We ran r2SCAN+rVV10 on the (111) facet of cubic LiMgPtIn intermetallic in No. 216 and found that its surface energy is 1.11 J/m².
We ran r2SCAN on CuGeP2 in I-42d and found that its net magnetic moment is 0.00 μB per atom.
When La2TeBr2 in R-3m is calculated with r2SCAN+rVV10, the net magnetic moment is 0.00 μB per atom.
We ran r2SCAN+rVV10 on TlZn2Ga3S8 in P-4 and found that its calculated band gap is 1.98 eV.
We ran PBE on YAl2Ge2 in P-3m1 and found that its net magnetic moment is 0.00 μB per atom.
When the (001) facet of tetragonal Ag2WS4 (silver tungsten sulfide) in No. 121 is calculated with r2SCAN+rVV10, the surface energy is 0.16 J/m².
We ran r2SCAN on tetragonal Ni2RhCu3Be4 intermetallic in No. 123 and found that its volume is 9.8 Å³ per atom.
We ran r2SCAN+rVV10 on the (120) facet of tetragonal Zr5Te4 (zirconium telluride) in No. 87 and found that its surface energy is 0.84 J/m².
When the (112) facet of tetragonal BaAl4 intermetallic in No. 139 is calculated with PBE, the surface energy is 0.72 J/m².
We ran HSE06 on monoclinic InAlS3 (indium aluminum sulfide) in No. 12 and found that its volume is 21.7 Å³ per atom.
We ran r2SCAN on tetragonal NiThN2 (nickel thorium nitride) in No. 140 and found that its net magnetic moment is 0.00 μB per atom.
We ran TASK on trigonal Mg2PtF2 (magnesium platinum fluoride) in No. 164 and found that its calculated band gap is 0.00 eV.
We ran learned potential, on a structure that it relaxed and DFT didn't on monoclinic NiCo2Se4(110) and found that its adsorption energy of H by a learned potential, which relaxed the structure is 0.17 eV.
When rhombohedral RbNaLi4Sb2 (rubidium sodium lithium antimonide) in No. 166 is calculated with r2SCAN+rVV10, the formation energy is -0.65 eV per atom.
When monoclinic MgHgP2O7 in No. 5 is calculated with r2SCAN, the net magnetic moment is 0.00 μB per atom.
When Na2BaSnTe4 in I-42m is calculated with r2SCAN+rVV10, the formation energy is -1.06 eV per atom.
We ran DD-r2SCANH with spin-orbit coupling on tetragonal CuTcO4 (copper technetium oxide) in No. 82 and found that its excess of the least direct gap over the band gap by DD-r2SCANH is 0.00 eV.
We ran PBEsol slabs in finite fields on Ir on BO2-ended BaZrO3 at −2% strain, with Ti in its skin and found that its dead layer is 0.550 Å of SiO₂ and its capacitor's equivalent oxide thickness is 1.52 Å.
When hexagonal PdPb intermetallic in No. 194 is calculated with r2SCAN+rVV10, the calculated band gap is 0.00 eV.
We ran PBE on BaCuP in P63/mmc and found that its volume is 23.6 Å³ per atom.
When the (10-4) surface of BiSCl in P21/m is calculated with r2SCAN+rVV10, the surface energy is 0.26 J/m².
When Pt3Sn on Ru(0001) at 160 °C and 10000 Pa is calculated with RPBE, the lowest exchange energy with the second layer is 1.20 eV, the barrier of O + H is 0.48 eV and the barrier of OH + H is 0.41 eV.
When the Rh contact on Si(110) with 3 monolayers of AlP in between is calculated with PBE, the electron barrier is 1.01 eV, the log10 of the density of mid-gap states is 13.14 per eV and cm² and the work of separation is 1.98 J/m².
We ran r2SCAN+rVV10 on Rb2CdBr6 in P21/c and found that its calculated band gap is 2.03 eV.